First-principles data

Formula; Symmetry; System; Method; Remark; Calculated band gap [eV]; experiment
MgCdZn2O4; P3m1; under an applied pressure of 8 GPa; LDA; -; 0.59; -
CaH2O2; -; two-dimensional (2D) nanosheet; HSE06; -; 5.16; -
AlB2N2P; Cm; -1% [001] uniaxial strain; HSE06@PBE; -; 1.62; -
MgZnSe2; P6_3mc; under an applied pressure of 4 GPa; HSE06@PBE; -; 3.05; -
Sr2MgGe2O7 melilite; -; -; r2SCAN; -; 4.32; -
wurtzite SiGe; P6_3mc; +0.8% isotropic strain within the (10-10) plane; PBE0; -; 1.59; Si0.5Ge0.5 (alloy, amorphous): optical gap 1.45 eV (film, hydrogenated a-Si,Ge:H, about 50 at.% Ge, glow discharge, Tauc plot)
InAlO3; R-3c; -; PBE+D3(BJ); -; 1.97; -
BaSrZr2O6; Cmcm; -; PBEsol; -; 3.35; -
HfTaCN; R3m; -; LDA; -; 0.00; -
Cs2PbSnF6; P4/mmm; -; r2SCAN; -; 2.23; -
ScInN2; P3m1; fixed ScGaN2 cell; AM05; -; 2.02; -
rutile-type ZrO2; P42/mnm; on the lattice of SnO2; PBE; -; 3.67; unstrained ZrO2 (phase not stated): band gap 5.68 eV
TaMo3S6Se2; Pm; +1% isotropic strain within the (001) plane; optB88-vdW; -; 0.00; -
Zr3PtS8; R-3m; -; HSE06@PBE; -; 1.22; -
OsPb; P2_13; -; PBE; doubtful: the gap is so narrow that the bands may be crossed or inverted; 0.06; -
SnSi2S6; C2; -; HSE06@PBE; -; 2.41; -